Computed values

1. YFe4B (space group P6/mmm, no. 191): DFT (r2SCAN) logarithmic volume derivative of the magnetic moment 0.80, bulk modulus under hydrostatic loading 148 GPa
2. MgCoB (space group P4/nmm): DFT (r2SCAN) ρλ product along the least favorable axis 27.1 ×10⁻¹⁶ Ω m²